Calculated properties

Formula & Space group & Functional & Shear modulus [GPa] & Young's modulus [GPa] \\
\hline
Lu2Hf2ZrC2N3 & I4/mmm & r2SCAN & 180 & 426 \\
AgSe4TlZn2 & I-42m, #121 & r2SCAN & 19 & 51 \\
FeO16Sc4V3 & P-4m2, #115 & r²SCAN+U & 51 & 137 \\
Pd17Tl7 & P4/mmm, #123 & r2SCAN & 37 & 102 \\